* amorphous SiO2 surface with an OH density of 4.1 nm⁻², reaction RuCpEt(CO)2 → Ru(C5H5)Et(CO)* + CO (RuCpEt(CO)2 = dicarbonyl(cyclopentadienyl)(ethyl)ruthenium) at a full inhibitor layer of acetic acid (bound by AcOH + OH* → C2H3O2* + H2O; 3.4 per nm²), A = 1.45 nm², P = 10 Pa: transition-state theory on r2SCAN+rVV10 (remark: not checked against measurements; an unconfirmed saddle; one patch of a glass that a learned potential made; the slab has a lower form; with estimated vibrations) Arrhenius activation energy of the reaction from the adsorbed state (250 °C) 2.38 eV, log10 of the prefactor of the reaction from the adsorbed state in s⁻¹ (250 °C) 13.1, log10 of the rate constant of the reaction from the adsorbed state in s⁻¹ (250 °C) -9.9, log10 of the reverse rate constant in s⁻¹ (250 °C) 10.5, log10 of the reaction probability per collision (250 °C) -21.8
* clean ruthenium (0001) surface, reaction Hf(NMe2)4 → Hf(NMe2)3* + NMe2* (Hf(NMe2)4 = tetrakis(dimethylamido)hafnium) at a full inhibitor layer of octylphosphonic acid (bound by OctPO3H2 → PC8H18O3* + ½ H2; 5.7 per nm²), less one molecule per cell,, A = 1.57 nm², P = 10 Pa: transition-state theory on optB88-vdW//r2SCAN+rVV10 (remark: not checked against measurements; a surface atom is drawn up, over an unknown barrier; from a constrained structure, not a true saddle; the reference layer relaxed to a lower form; with estimated vibrations) log10 of the rate constant of the reaction from the adsorbed state in s⁻¹ (250 °C) -72.9
* amorphous HfO2 surface with an OH density of 6.7 nm⁻², trimethylindium adsorbed on a full inhibitor layer of (dimethylamino)trimethylsilane (bound by SiMe3(NMe2) + H* → SiC3H9* + C2H7N; 2.5 per nm²), 1.19 nm² of surface per supercell: transition-state theory on HSE06-D3(BJ)//r2SCAN+rVV10 (remark: not checked against measurements; one patch of a glass that a learned potential made; with estimated vibrations) log10 of the rate constant of molecular desorption in s⁻¹ (150 °C) 11.4
* clean tungsten (110) surface, tetrakis(dimethylamido)hafnium adsorbed on a full inhibitor layer of 1-hexene (bound by BuCHCH2 → C6H11* + ½ H2; 3.4 per nm²), A = 1.48 nm², P = 10 Pa: transition-state theory on rev-vdW-DF2//r2SCAN+rVV10 (remark: not checked against measurements; with estimated vibrations) log10 of the equilibrium fractional coverage by the intact molecule, ignoring reactions (250 °C) -8.6
* clean TiN(100), reaction [CH3O]* + Mo(CO)6 → [CH3O]Mo(CO)5* + CO at a full inhibitor layer of trimethoxy(propyl)silane (bound by Si(nPr)(OMe)3 → SiC5H13O2* + CH3O*; 1.7 per nm²), 1.78 nm² of surface per supercell: optB88-vdW//r2SCAN+rVV10 (remark: not checked against measurements) reaction energy (from the separated reactants to the adsorbed products) 0.12 eV
* hydroxylated monoclinic ZrO2(-111), with 4.5 bridging OH per nm², carrying the product of Ru(C6H6)(chd) → Ru(C6H6)* + chd, reaction Ru(C6H6)* + H2 → Ru(H2)* + C6H6 (with the co-reactant's H-H bond parted), A = 1.33 nm², P = 10 Pa: transition-state theory on r2SCAN+rVV10 (remark: not checked against measurements; a lower path may exist) Arrhenius activation energy of the reaction from the adsorbed state (250 °C) 0.67 eV, log10 of the prefactor of the reaction from the adsorbed state in s⁻¹ (250 °C) 11.9, log10 of the rate constant of the reaction from the adsorbed state in s⁻¹ (250 °C) 5.5, log10 of the reaction probability per collision (250 °C) -12.6
* clean copper (111) surface, reaction [C6H6N]* + SiH(NMe2)3 → NMe2* + [C6H6N]SiH(NMe2)2 (SiH(NMe2)3 = tris(dimethylamino)silane) at a full inhibitor layer of aniline (bound by aniline → C6H6N* + ½ H2; 5.4 per nm²), A = 1.48 nm², P = 10 Pa: transition-state theory on rev-vdW-DF2//r2SCAN+rVV10 (remark: not checked against measurements; a higher saddle may lie on the way; a surface atom is drawn up, over an unknown barrier; an inhibitor lifts off the surface, over an unknown barrier; from a constrained structure, not a true saddle; with estimated vibrations) Arrhenius activation energy of the reaction from the adsorbed state (250 °C) 1.83 eV, log10 of the rate constant of the reaction from the adsorbed state in s⁻¹ (250 °C) -5.5, log10 of the reverse rate constant in s⁻¹ (250 °C) 7.1, log10 of the reaction probability per collision (250 °C) -21.4
* Mo(110), with half a layer of O in threefold hollows (2×1), tetrakis(dimethylamido)hafnium adsorbed on a full inhibitor layer of (dimethylamino)trimethylsilane (bound by SiMe3(NMe2) → SiC3H9* + C2H6N*; 1.1 per nm²), less one molecule per cell,, 1.82 nm² cell: r2SCAN+rVV10 (remark: not checked against measurements) molecular adsorption energy (negative if bound) -3.28 eV